a mean-field microkinetic model on rev-vdW-DF2 (worse than guessing on published processes) run on thermal ALD of Ir on Ir(100) from IrCp(CO)2, then O3, then H2, doses: 10 Pa for 2 s then 100 Pa for 10 s then 100 Pa for 10 s, with 5 s purges (remark: this model missed its lab check; the precursor already loosens a ligand as it lands; the model has no sink for the precursor's carbon, so any that stays limits growth; etching; that may be false, as this functional puts deposition too far uphill; the outcome rests on a by-product's vapour pressure, which is very unsure; etching may be this functional's error) finished: net growth per cycle (GPC) of Ir at 400 °C = -3.3 atoms/nm²